compound, space group, system, theory, average volume per atom [Å3/atom]
orthorhombic Ni7PtCoFe3, "Pmm2, no. 25", -, r²SCAN, 11.4
cubic Sn4As3P, "Pm-3m, no. 221", -, TM, 22.5
rhombohedral GeCl3, "R-3, no. 148", at p = 1 GPa, HSE06+D3, 29.0
orthorhombic Ga2PbZnBa, "Imm2, no. 44", -, PBEsol+D3(BJ), 23.2